Calculated properties

r2SCAN-D4//ωB97X-D3(BJ) run on gaseous TaCl3(NMe2), name: trichloro(dimethylamido)tantalum (remark: not checked against measurements; a ground state's spin is unsure) finished: adiabatic EA = 1.00 eV, vertical detachment energy (VDE) of the anion = 1.54 eV
B2GP-PLYP-D3(BJ)//ωB97X-D3(BJ) run on gaseous MgH2, name: magnesium dihydride (remark: not checked against measurements; the ion is at best metastable) finished: adiabatic EA = 0.04 eV, vertical detachment energy (VDE) of the anion = 0.55 eV
CCSD(T)//ωB97X-D3(BJ) run on gaseous AlHMe2, name: hydridodimethylaluminium (DMAH) (remark: not checked against measurements; the ion is at best metastable) finished: adiabatic EA = 0.04 eV, vertical detachment energy (VDE) of the anion = 0.70 eV
ωB97M-V//ωB97X-D3(BJ) run on gaseous CH3OCHC(CH3)2OH (remark: not checked against measurements) finished: adiabatic EA = 0.38 eV
PBE0-D3(BJ)//ωB97X-D3(BJ) run on gaseous SiF4(PMe3), name: tetrafluoro(trimethylphosphine)silicon (remark: not checked against measurements; the ion is at best metastable; a dipole-bound anion wouldn't show in this basis) finished: adiabatic EA (anion relaxes to weakly associated fragments) = -0.27 eV
PBE0-D3(BJ)//ωB97X-D3(BJ) run on gaseous SnMe3(Me-amd), name: (N,N'-dimethylacetamidinato)trimethyltin (remark: not checked against measurements; the ion is at best metastable) finished: adiabatic electron affinity including structural rearrangement of the anion = -0.38 eV, anion vertical detachment energy (after anion rearrangement) = 1.48 eV
CCSD(T)//ωB97X-D3(BJ) run on gaseous AlHMeCl, name: chlorohydrido(methyl)aluminium (remark: not checked against measurements) finished: adiabatic EA = 0.46 eV, vertical detachment energy (VDE) of the anion = 1.36 eV
r2SCAN-D4//ωB97X-D3(BJ) run on gaseous Se(iPr)2, name: diisopropylselenium (remark: not checked against measurements; the ion is at best metastable) finished: adiabatic EA (anion relaxes to weakly associated fragments) = -0.22 eV, VDE (anion optimizes to a loose complex of fragments) = 1.90 eV
PBE0-D3(BJ)//ωB97X-D3(BJ) run on gaseous NHEt, name: ethylaminyl radical (remark: this method's mean absolute error is over its lab check's limit) finished: adiabatic EA = 0.41 eV
PBE0-D3(BJ)//ωB97X-D3(BJ) run on gaseous HOCO, name: hydroxyformyl radical (remark: this method's mean absolute error is over its lab check's limit) finished: adiabatic EA = 1.28 eV
ωB97M-V//ωB97X-D3(BJ) run on gaseous AsH2(OMe), name: methoxyarsine (remark: not checked against measurements; the ion is at best metastable) finished: adiabatic EA = -0.40 eV, vertical detachment energy (VDE) of the anion = 0.68 eV
PBE0-D3(BJ)//ωB97X-D3(BJ) run on gaseous AlHFCl, name: chlorofluorohydridoaluminium (remark: not checked against measurements) finished: adiabatic EA = 0.85 eV, vertical detachment energy (VDE) of the anion = 1.89 eV
r2SCAN-D4//ωB97X-D3(BJ) run on gaseous NHtBu, name: tert-butylaminyl radical (remark: this method's mean absolute error is over its lab check's limit) finished: adiabatic EA = 0.63 eV
PBE0-D3(BJ)//ωB97X-D3(BJ) run on gaseous c-C4F8O, name: octafluorotetrahydrofuran (remark: not checked against measurements) finished: adiabatic electron affinity (anion optimises to a greatly stretched structure) = 0.19 eV, VDE (anion optimizes to a highly stretched structure) = 3.18 eV
B2GP-PLYP-D3(BJ)//ωB97X-D3(BJ) run on gaseous InMe2(Me-amd), name: (N,N'-dimethylacetamidinato)dimethylindium (remark: not checked against measurements; the ion is at best metastable) finished: adiabatic electron affinity including structural rearrangement of the anion = -0.39 eV, anion vertical detachment energy (after anion rearrangement) = 1.74 eV
CCSD(T)//ωB97X-D3(BJ) run on gaseous LiMe, name: methyllithium (remark: not checked against measurements; more diffuse functions might bind the anion more) finished: adiabatic EA = 0.34 eV, vertical detachment energy (VDE) of the anion = 0.32 eV
ωB97M-V//ωB97X-D3(BJ) run on gaseous PCl(NCO), name: chloro(isocyanato)phosphorus (remark: not checked against measurements) finished: adiabatic EA = 1.67 eV
ωB97M-V//ωB97X-D3(BJ) run on gaseous B(SiCl3)Cl, name: chloro(trichlorosilyl)boron (remark: not checked against measurements; a ground state's spin is unsure) finished: adiabatic EA = 1.77 eV
ωB97M-V//ωB97X-D3(BJ) run on gaseous GaCl2(NHMe2), name: dichloro(dimethylamine)gallium (remark: not checked against measurements) finished: adiabatic EA = 2.34 eV
r2SCAN-D4//ωB97X-D3(BJ) run on gaseous ZnH(OiPr), name: hydrido(isopropoxo)zinc (remark: not checked against measurements; the ion is at best metastable) finished: adiabatic EA = 0.07 eV, vertical detachment energy (VDE) of the anion = 1.02 eV
r2SCAN-D4//ωB97X-D3(BJ) run on gaseous MoCp2(OH)2, name: bis(cyclopentadienyl)dihydroxomolybdenum (remark: not checked against measurements; a ground state's spin is unsure) finished: adiabatic electron affinity including structural rearrangement of the anion = 0.71 eV, anion vertical detachment energy (after anion rearrangement) = 1.87 eV
ωB97M-V//ωB97X-D3(BJ) run on gaseous MoCl(NMe2), name: chloro(dimethylamido)molybdenum (remark: not checked against measurements; a ground state's spin is unsure) finished: adiabatic EA = 1.07 eV, vertical detachment energy (VDE) of the anion = 1.42 eV
CCSD(T)//ωB97X-D3(BJ) run on gaseous BMe(NEtMe), name: (ethylmethylamido)(methyl)boron (remark: not checked against measurements; more diffuse functions might bind the anion more; the ion is at best metastable) finished: adiabatic EA = 0.00 eV, vertical detachment energy (VDE) of the anion = 0.19 eV
ωB97M-V//ωB97X-D3(BJ) run on gaseous NbO(OH), name: hydroxooxoniobium (remark: not checked against measurements; a ground state's spin is unsure) finished: adiabatic EA = 1.07 eV, vertical detachment energy (VDE) of the anion = 1.24 eV
r2SCAN-D4//ωB97X-D3(BJ) run on gaseous BCl2(OiPr), name: dichloro(isopropoxy)borane (remark: not checked against measurements; the ion is at best metastable; a dipole-bound anion wouldn't show in this basis) finished: adiabatic EA = -0.12 eV
B2GP-PLYP-D3(BJ)//ωB97X-D3(BJ) run on gaseous FeI2(CO), name: carbonyldiiodoiron (remark: not checked against measurements; spin-contaminated) finished: adiabatic EA = 3.03 eV
ωB97M-V//ωB97X-D3(BJ) run on gaseous TeMe(vinyl), name: methyl(vinyl)tellurium (remark: not checked against measurements; the ion is at best metastable) finished: adiabatic EA (anion relaxes to weakly associated fragments) = -0.20 eV, VDE (anion optimizes to a loose complex of fragments) = 1.99 eV
r2SCAN-D4//ωB97X-D3(BJ) run on gaseous Si(CH2tBu)Cl3, name: trichloro(neopentyl)silane (remark: this method's mean absolute error is over its lab check's limit) finished: adiabatic EA = 0.48 eV
ωB97M-V//ωB97X-D3(BJ) run on gaseous (CH3)2NCH2CH2 (remark: not checked against measurements) finished: adiabatic EA = 0.22 eV
ωB97M-V//ωB97X-D3(BJ) run on gaseous In, name: indium atom (remark: not checked against measurements; an atom's spin-orbit lowering may be too small) finished: adiabatic EA = 0.24 eV
ωB97M-V//ωB97X-D3(BJ) run on gaseous SiH2ClSiH2 (remark: not checked against measurements) finished: adiabatic EA = 2.25 eV
r2SCAN-D4//ωB97X-D3(BJ) run on gaseous Al(CH2Ph)Cl2, name: (benzyl)dichloroaluminium (remark: not checked against measurements) finished: adiabatic EA = 1.21 eV, vertical detachment energy (VDE) of the anion = 2.30 eV